Simulation summary

r2SCAN+rVV10 run on Ba₆Pt₂As in C2/m finished: electric field gradient V_zz at As = 3.01 ×10²¹ V/m², η of the EFG at As = 0.24, magnitude of the As quadrupole coupling constant = 22.6 MHz, frequency of the uppermost As NQR line = 11.4 MHz
r2SCAN run on a-Se-Sb-S (17 at.% Sb and 10 at.% S, balance Se) finished: ε_s = 11.630
r2SCAN run on amorphous Co79Hf13B8 (remark: a learned potential made the glass; the density missed its lab check) finished: mean coordination by solid-angle shells = 12.210, mean bond length by solid-angle shells = 2.54 Å
r2SCAN run on cubic diamond (C), Ge–As complex (Ge_C–As_C) (remark: As_C–Ge_C(-1) is lower with its parts further apart) finished: (0/-1) CTL above the VBM = 4.63 eV
r2SCAN + SOC run on Mn₃Cr₃S₈ in R3̄m finished: magnetocrystalline anisotropy energy per unit volume = 0.015 MJ/m³, magnetic anisotropy energy (MAE) = 0.0040 meV per magnetic atom, magnetic anisotropy field H_K = 0.064 T, magnetic hardness parameter κ = 0.23, upper bound on (BH)_max = 26 kJ/m³
r2SCAN run on Cr₄AlB₆ in Cmmm, neutral Al vacancy defect, Al-rich conditions (remark: ends as Cr on Al's site, 4.2 Å from a vacancy of Cr) finished: formation enthalpy = 2.20 eV
r2SCAN+U shifted to the HSE06 gap run on Mn₃OF₅ in C2/m finished: direct absorption coefficient at 589 nm = 21 per μm
r2SCAN run on Ni5AuGa4 in P4/mmm finished: electric field gradient V_zz at Au = 2.37 ×10²¹ V/m², η of the EFG at Au = 0.00, magnitude of the Au quadrupole coupling constant = 31.3 MHz, frequency of the uppermost Au NQR line = 15.7 MHz
r2SCAN+rVV10 run on RbNaLiBi in R3m finished: density of states at the Fermi energy including spin-orbit interaction = 0.03 per eV per atom
r2SCAN+rVV10 run on Ba2Pd3AuSb4 in P-4m2 finished: magnitude of the Au quadrupole coupling constant = 33.0 MHz, frequency of the uppermost Au NQR line = 16.5 MHz
r2SCAN + SOC run on Ir2CoGa in P4/mmm finished: orbital moment per Ir atom (M ∥ c) = 0.045 Bohr magnetons, orbital moment per Co atom (M ∥ c) = 0.064 Bohr magnetons, Ir orbital moment for magnetization along [110] = 0.042 Bohr magnetons
r2SCAN + SOC run on Tl2MgMnO6 in R3 finished: magnetocrystalline anisotropy energy per unit volume = 0.050 MJ/m³, magnetic anisotropy energy (MAE) = 0.035 meV per magnetic atom
HSE06 + SOC run on NaCl-type LuN, holes finished: thermoelectric power at 300 K and a carrier density of 1e+18 cm⁻³ = 448 uV/K, thermoelectric power at 300 K and a carrier density of 1e+19 cm⁻³ = 255 uV/K, thermoelectric power at 300 K and a carrier density of 1e+20 cm⁻³ = 104 uV/K, thermoelectric power at 300 K and a carrier density of 1e+21 cm⁻³ = 35 uV/K
r2SCAN run on LaAu₂ZnGa₂ in P3̄m1 finished: magnitude of the Au quadrupole coupling constant = 95.4 MHz, frequency of the uppermost Au NQR line = 47.7 MHz
r2SCAN + SOC run on NaLiTcF₆ in P3̄1c finished: orbital moment per Tc atom (M ∥ c) = -0.055 Bohr magnetons, orbital moment per F atom (M ∥ c) = 0.003 Bohr magnetons, Tc orbital moment for magnetization along [1 1̄ 0] = -0.050 Bohr magnetons, F orbital moment for magnetization along [1 1̄ 0] = 0.003 Bohr magnetons
r2SCAN run on Y₂PtAuAl₄ in Amm2, Au-197 Moessbauer spectrometry finished: Mössbauer quadrupole splitting of gold = 1.38 mm/s, electric field gradient V_zz at Au = 12.8 ×10²¹ V/m², η of the EFG at Au = 0.26
r2SCAN+U run on Y₃VO₅(OH)₃ in P2₁/m, T = 300 K finished: a-axis phonon thermal conductivity κ_ph = 4.7 W m-1 K-1, lattice thermal conductivity κ_l in the b direction = 2.9 W m-1 K-1, κ_L along c = 4.2 W m-1 K-1
r2SCAN run on U₂OsC₂ in I4/mmm, Os-189 Moessbauer spectrometry finished: e²qQ for Os = -36.91 mm/s, electric field gradient V_zz at Os = -51.8 ×10²¹ V/m², η of the EFG at Os = 0.00
r2SCAN run on Y₂RhIrSi₄ in Amm2, Ir-193 Moessbauer spectrometry finished: Mössbauer quadrupole splitting of iridium = 0.60 mm/s, electric field gradient V_zz at Ir = 3.89 ×10²¹ V/m², η of the EFG at Ir = 0.18
r2SCAN run on LaPt₃B in Imma finished: magnitude of the B quadrupole coupling constant = 0.476 MHz, frequency of the uppermost B NQR line = 0.238 MHz
r2SCAN+rVV10 with HSE06 band edges run on Ca₃WO₆(010) on Bi₂SiO₅(110) (remark: this method missed its lab check) finished: conduction band step from the substrate to the film = 0.23 eV
r2SCAN with HSE06 band edges run on LuBi(BO₃)₂ in R3̄, Ni-for-Lu substitution, growth conditions giving the lowest defect formation energy finished: formation energy with the Fermi level at midgap = -0.05 eV
r2SCAN run on Ba₂IrPdAl₄ in Amm2, Ir-193 Moessbauer spectrometry finished: Mössbauer quadrupole splitting of iridium = 4.39 mm/s, electric field gradient V_zz at Ir = 28.4 ×10²¹ V/m², η of the EFG at Ir = 0.15
HSE06 run on Cr2TaO6 in P-31m finished: maximum absolute site-projected moment within Cr spheres = 2.50 Bohr magnetons
HSE06 with a spin-orbit shift run on WS₂/PbI₂ van der Waals heterostructure finished: computed band gap E_g of the bottom layer = 2.450 eV, computed band gap E_g of the top layer = 2.044 eV
r2SCAN run on NbIrB3 in Cmcm finished: electric field gradient V_zz at Ir = -11.1 ×10²¹ V/m², η of the EFG at Ir = 0.51
r2SCAN run on Mg₄Pt₂Ag₃ in C2/m finished: electric field gradient V_zz at Pt = -7.28 ×10²¹ V/m², η of the EFG at Pt = 0.13
r2SCAN+rVV10 run on SiGe(110)/SrN₂O₆(110) interface finished: interfacial dipole = 0.70 eV
r2SCAN run on MgIrZn in Imma finished: magnitude of the Ir quadrupole coupling constant = 773 MHz, frequency of the uppermost Ir NQR line = 392 MHz
r2SCAN + SOC run on ZrCoH₃ in Cmcm finished: magnetocrystalline anisotropy energy per unit volume = 0.042 MJ/m³, magnetic anisotropy energy (MAE) = 0.011 meV per magnetic atom
r2SCAN run on Sc₂MgZr in R3m finished: electric field gradient V_zz at Mg = -1.87 ×10²¹ V/m², η of the EFG at Mg = 0.00, magnitude of the Mg quadrupole coupling constant = 9.00 MHz, frequency of the uppermost Mg NQR line = 2.70 MHz, electric field gradient V_zz at Zr = 5.73 ×10²¹ V/m², η of the EFG at Zr = 0.00
r2SCAN run on AgPb₂IrO₆ in R3 finished: electric field gradient V_zz at Ir = -3.85 ×10²¹ V/m², η of the EFG at Ir = 0.00, magnitude of the Ir quadrupole coupling constant = 76.0 MHz, frequency of the uppermost Ir NQR line = 38.0 MHz